Computed values

[r2SCAN+rVV10 with HSE06 band edges] Sr6SeS5 [C2/m, #12], F substituting for Se (F_Se), in the growth that favours it most: formation energy E_f of the defect with charge +1 for a Fermi level at the top of the valence band = -2.04 eV, formation energy E_f of the defect with charge 0 for a Fermi level at the top of the valence band = 1.18 eV, formation energy E_f of the defect with charge -1 for a Fermi level at the top of the valence band = 4.96 eV
[r2SCAN with HSE06 band edges] AuAsO4 [C2/c, #15], S substituting for O (S_O), site 8f at 0.02 0.23 0.07, in equilibrium with the phases into which the crystal would decompose: formation energy E_f of the defect with charge +2 for a Fermi level at the top of the valence band = 4.68 eV, formation energy E_f of the defect with charge +1 for a Fermi level at the top of the valence band = 4.08 eV, formation energy E_f of the defect with charge 0 for a Fermi level at the top of the valence band = 4.94 eV
[r2SCAN+rVV10 with HSE06 band edges] 2H-SnS2 [P-3m1], P on S's site, in the growth that favours it most (remark: further charges may be stable): formation energy E_f of the defect with charge +3 for a Fermi level at the top of the valence band = -1.24 eV, formation energy E_f of the defect with charge +2 for a Fermi level at the top of the valence band = 0.00 eV, formation energy E_f of the defect with charge +1 for a Fermi level at the top of the valence band = 0.77 eV, formation energy E_f of the defect with charge 0 for a Fermi level at the top of the valence band = 1.81 eV, formation energy E_f of the defect with charge -1 for a Fermi level at the top of the valence band = 2.95 eV
[r2SCAN+rVV10 with HSE06 band edges] BiScTe3 [R3m], Mg on Sc's site, in the growth that favours it most: formation energy E_f of the defect with charge 0 for a Fermi level at the top of the valence band = 0.52 eV, formation energy E_f of the defect with charge -1 for a Fermi level at the top of the valence band = 0.53 eV
[r2SCAN with HSE06 band edges] Mo2O4(P2O7) [Pnma], Sb on Mo's site, site 4c at -0.0 0.25 0.22, in the growth that favours it most: formation energy E_f of the defect with charge +2 for a Fermi level at the top of the valence band = 0.38 eV, formation energy E_f of the defect with charge +1 for a Fermi level at the top of the valence band = 1.41 eV, formation energy E_f of the defect with charge 0 for a Fermi level at the top of the valence band = 3.17 eV, formation energy E_f of the defect with charge -1 for a Fermi level at the top of the valence band = 5.94 eV
[r2SCAN+rVV10 with HSE06 band edges] CsAgO [I4/mmm], O vacancy, in the growth that favours it most (remark: further charges may be stable): formation energy E_f of the defect with charge +1 for a Fermi level at the top of the valence band = 0.88 eV, formation energy E_f of the defect with charge 0 for a Fermi level at the top of the valence band = 1.57 eV
[r2SCAN with HSE06 band edges] ordered Ga0.5Al0.5P [P-4m2, #115], Ni substituting for Ga (Ni_Ga), in the growth that favours it most: formation energy E_f of the defect with charge +2 for a Fermi level at the top of the valence band = 1.98 eV, formation energy E_f of the defect with charge +1 for a Fermi level at the top of the valence band = 1.74 eV, formation energy E_f of the defect with charge 0 for a Fermi level at the top of the valence band = 1.78 eV, formation energy E_f of the defect with charge -1 for a Fermi level at the top of the valence band = 2.74 eV, formation energy E_f of the defect with charge -2 for a Fermi level at the top of the valence band = 4.70 eV, formation energy E_f of the defect with charge -3 for a Fermi level at the top of the valence band = 7.47 eV
[r2SCAN+rVV10 with HSE06 band edges] Y2TeSe2 [Immm], F on Te's site, in the growth that favours it most: formation energy E_f of the defect with charge +1 for a Fermi level at the top of the valence band = 0.10 eV, formation energy E_f of the defect with charge 0 for a Fermi level at the top of the valence band = 2.21 eV
[r2SCAN with HSE06 band edges] Ca11Al14O32 [C2], Al on Ca's site, site 4c at 0.13 0.36 0.39, in the growth that favours it most (remark: further charges may be stable): formation energy E_f of the defect with charge +1 for a Fermi level at the top of the valence band = -2.17 eV, formation energy E_f of the defect with charge -1 for a Fermi level at the top of the valence band = 7.45 eV
[r2SCAN with HSE06 band edges] barium lanthanum tantalum oxide Ba2LaTaO6 [P21/c, #14], La-on-Ta antisite (La_Ta), in the growth that favours it most (remark: further charges may be stable): formation energy E_f of the defect with charge 0 for a Fermi level at the top of the valence band = 3.04 eV, formation energy E_f of the defect with charge -1 for a Fermi level at the top of the valence band = 4.39 eV, formation energy E_f of the defect with charge -2 for a Fermi level at the top of the valence band = 5.75 eV
[r2SCAN with HSE06 band edges] BeZnSi2P4 [I-4, #82], C substituting for P (C_P), in the growth that favours it most: formation energy E_f of the defect with charge 0 for a Fermi level at the top of the valence band = 2.52 eV, formation energy E_f of the defect with charge -1 for a Fermi level at the top of the valence band = 2.59 eV
[r2SCAN+rVV10 with HSE06 band edges] ordered CdTe0.75Se0.25 [Pmm2, #25], Se-on-Cd antisite (Se_Cd), site 1a at 0 0 0, in the growth that favours it most (remark: further charges may be stable): formation energy E_f of the defect with charge +2 for a Fermi level at the top of the valence band = 1.44 eV, formation energy E_f of the defect with charge +1 for a Fermi level at the top of the valence band = 1.44 eV, formation energy E_f of the defect with charge 0 for a Fermi level at the top of the valence band = 1.70 eV, formation energy E_f of the defect with charge -1 for a Fermi level at the top of the valence band = 3.02 eV, formation energy E_f of the defect with charge -2 for a Fermi level at the top of the valence band = 4.18 eV
[r2SCAN+rVV10 with HSE06 band edges] barium aluminum telluride BaAl2Te4 [P4/nbm, #125], native Te interstitial (Te_i), in the growth that favours it most: formation energy E_f of the defect with charge +2 for a Fermi level at the top of the valence band = -0.99 eV, formation energy E_f of the defect with charge +1 for a Fermi level at the top of the valence band = 0.23 eV, formation energy E_f of the defect with charge 0 for a Fermi level at the top of the valence band = 1.46 eV, formation energy E_f of the defect with charge -1 for a Fermi level at the top of the valence band = 3.26 eV, formation energy E_f of the defect with charge -2 for a Fermi level at the top of the valence band = 5.76 eV
[r2SCAN with HSE06 band edges] Ba4RhSbO8 [Cmmm, #65], K substituting for Ba (K_Ba), site 4j at 0 0.14 0.5, in the growth that favours it most (remark: further charges may be stable): formation energy E_f of the defect with charge -1 for a Fermi level at the top of the valence band = 1.60 eV
[r2SCAN with HSE06 band edges] SrSnO3 [Cmcm], Sr vacancy, in the growth that favours it most (remark: further charges may be stable): formation energy E_f of the defect with charge +2 for a Fermi level at the top of the valence band = 2.13 eV, formation energy E_f of the defect with charge +1 for a Fermi level at the top of the valence band = 3.12 eV, formation energy E_f of the defect with charge 0 for a Fermi level at the top of the valence band = 3.85 eV, formation energy E_f of the defect with charge -1 for a Fermi level at the top of the valence band = 4.45 eV, formation energy E_f of the defect with charge -2 for a Fermi level at the top of the valence band = 6.24 eV
[r2SCAN with HSE06 band edges] magnesium titanium oxide Mg2TiO4 [P4122, #91], Cl substituting for O (Cl_O), site 8d at 0.03 0.26 0.75, in the growth that favours it most (remark: further charges may be stable): formation energy E_f of the defect with charge +1 for a Fermi level at the top of the valence band = -2.72 eV, formation energy E_f of the defect with charge 0 for a Fermi level at the top of the valence band = 1.25 eV
[r2SCAN with HSE06 band edges] Bi10O12(SeO4)3 [C2], Zr on Bi's site, site 4c at 0.08 0.5 0.59, in equilibrium with the phases into which the crystal would decompose: formation energy E_f of the defect with charge +1 for a Fermi level at the top of the valence band = -0.76 eV, formation energy E_f of the defect with charge 0 for a Fermi level at the top of the valence band = 1.87 eV, formation energy E_f of the defect with charge -1 for a Fermi level at the top of the valence band = 3.29 eV
[r2SCAN+rVV10 with HSE06 band edges] Cs3AsS4 [Pnma, #62], As-on-S antisite (As_S), site 8d at 0.17 0.59 0.96, in the growth that favours it most: formation energy E_f of the defect with charge +2 for a Fermi level at the top of the valence band = -0.06 eV, formation energy E_f of the defect with charge +1 for a Fermi level at the top of the valence band = 0.13 eV, formation energy E_f of the defect with charge 0 for a Fermi level at the top of the valence band = 1.39 eV, formation energy E_f of the defect with charge -1 for a Fermi level at the top of the valence band = 3.58 eV
[r2SCAN with HSE06 band edges] MgZn7O8 [P3m1], Mg on Zn's site, site 1b at 1/3 2/3 0.5, in the growth that favours it most: formation energy E_f of the defect with charge 0 for a Fermi level at the top of the valence band = 0.10 eV
[r2SCAN with HSE06 band edges] Be2GeSiAs4 [I-4], Be vacancy, site 2a at 0 0 0, in the growth that favours it most (remark: further charges may be stable): formation energy E_f of the defect with charge +2 for a Fermi level at the top of the valence band = 2.73 eV, formation energy E_f of the defect with charge -1 for a Fermi level at the top of the valence band = 2.37 eV, formation energy E_f of the defect with charge -2 for a Fermi level at the top of the valence band = 3.09 eV
[r2SCAN+rVV10 with HSE06 band edges] 2H-MoS2, Pd substituting for Mo (Pd_Mo), in the growth that favours it most: formation energy E_f of the defect with charge +1 for a Fermi level at the top of the valence band = 3.13 eV, formation energy E_f of the defect with charge 0 for a Fermi level at the top of the valence band = 3.24 eV, formation energy E_f of the defect with charge -1 for a Fermi level at the top of the valence band = 3.91 eV, formation energy E_f of the defect with charge -2 for a Fermi level at the top of the valence band = 5.23 eV, formation energy E_f of the defect with charge -3 for a Fermi level at the top of the valence band = 7.20 eV
[r2SCAN with HSE06 band edges] Ag3Cu3P2S8 [P1, #1], Cu-site vacancy (V_Cu), site 1a at 0.49 0.86 0.75, in the growth that favours it most: formation energy E_f of the defect with charge 0 for a Fermi level at the top of the valence band = 0.40 eV, formation energy E_f of the defect with charge -1 for a Fermi level at the top of the valence band = 0.53 eV
[r2SCAN with HSE06 band edges] α-CaH2, Fe substituting for Ca (Fe_Ca), in the growth that favours it most (remark: further charges may be stable): formation energy E_f of the defect with charge -2 for a Fermi level at the top of the valence band = 10.10 eV
[r2SCAN+rVV10 with HSE06 band edges] ordered Mg0.25Cd0.75Te [I-42m, #121], Li substituting for Cd (Li_Cd), site 2b at 0 0 0.5, in the growth that favours it most: formation energy E_f of the defect with charge +1 for a Fermi level at the top of the valence band = 1.20 eV, formation energy E_f of the defect with charge 0 for a Fermi level at the top of the valence band = 1.12 eV, formation energy E_f of the defect with charge -1 for a Fermi level at the top of the valence band = 1.22 eV
[r2SCAN with HSE06 band edges] strontium indium tantalum oxide Sr2InTaO6 [I4/m, #87], La substituting for Sr (La_Sr), in the growth that favours it most (remark: further charges may be stable; The perfect crystal gains by a distortion that a defect or a carrier set off in another calculation, so it is probably unstable at 0 K, and these numbers are for the undistorted form): formation energy E_f of the defect with charge +1 for a Fermi level at the top of the valence band = -3.31 eV, formation energy E_f of the defect with charge -1 for a Fermi level at the top of the valence band = 6.48 eV
[r2SCAN with HSE06 band edges] Li2Mg2(SO4)3 [Pbcn, #60], Li-site vacancy (V_Li), in the growth that favours it most (remark: further charges may be stable): formation energy E_f of the defect with charge 0 for a Fermi level at the top of the valence band = 0.84 eV, formation energy E_f of the defect with charge -1 for a Fermi level at the top of the valence band = 2.89 eV
[r2SCAN with HSE06 band edges] calcium copper arsenide CaCuAs [P63/mmc, #194], Ca-on-Cu antisite (Ca_Cu), in the growth that favours it most: formation energy E_f of the defect with charge +1 for a Fermi level at the top of the valence band = 2.39 eV, formation energy E_f of the defect with charge 0 for a Fermi level at the top of the valence band = 2.88 eV
[r2SCAN with HSE06 band edges] luzonite-type InGa3P4 [P-43m], C on P's site, in the growth that favours it most: formation energy E_f of the defect with charge 0 for a Fermi level at the top of the valence band = 2.67 eV, formation energy E_f of the defect with charge -1 for a Fermi level at the top of the valence band = 2.73 eV
[r2SCAN with HSE06 band edges] pyrite-type GeN2 [Pa-3], interstitial H, in the growth that favours it most: formation energy E_f of the defect with charge +1 for a Fermi level at the top of the valence band = 2.01 eV, formation energy E_f of the defect with charge 0 for a Fermi level at the top of the valence band = 3.84 eV, formation energy E_f of the defect with charge -1 for a Fermi level at the top of the valence band = 4.89 eV
[r2SCAN with HSE06 band edges] 4H-SiC [P63mc], Ge on C's site, site 2b at 1/3 2/3 0.44, in the growth that favours it most (remark: further charges may be stable): formation energy E_f of the defect with charge +1 for a Fermi level at the top of the valence band = 3.58 eV, formation energy E_f of the defect with charge 0 for a Fermi level at the top of the valence band = 4.23 eV
[r2SCAN+rVV10 with HSE06 band edges] ZrNBr [R-3m, #166], Se substituting for Br (Se_Br), in the growth that favours it most (remark: further charges may be stable): formation energy E_f of the defect with charge +2 for a Fermi level at the top of the valence band = 1.75 eV, formation energy E_f of the defect with charge +1 for a Fermi level at the top of the valence band = 1.67 eV, formation energy E_f of the defect with charge 0 for a Fermi level at the top of the valence band = 1.49 eV, formation energy E_f of the defect with charge -1 for a Fermi level at the top of the valence band = 2.18 eV
[r2SCAN+rVV10 with HSE06 band edges] AuPS4 [P-1, #2], S-site vacancy (V_S), site 2i at 0.19 0.77 0.48, in the growth that favours it most (remark: From another starting structure this defect rearranged the whole cell, so a lower form exists, its energies are upper limits, and its levels may be wrong): formation energy E_f of the defect with charge 0 for a Fermi level at the top of the valence band = 1.41 eV, formation energy E_f of the defect with charge -1 for a Fermi level at the top of the valence band = 3.20 eV, formation energy E_f of the defect with charge -2 for a Fermi level at the top of the valence band = 5.38 eV